## CH$_4$ adsorbed on bare bixbyite-structured In$_2$O$_3$(111), coverage 0.56 per nm², intact
r²SCAN+rVV10 results
deformation energy of the surface: 0.00 eV
deformation energy of the adsorbate: 0.00 eV
interaction energy of the deformed adsorbate and surface: -0.32 eV
nonlocal dispersion term of the adsorption energy: -0.14 eV
zero-point energy change on adsorption: 0.03 eV
highest harmonic wavenumber of the adsorbate: 3141 cm-1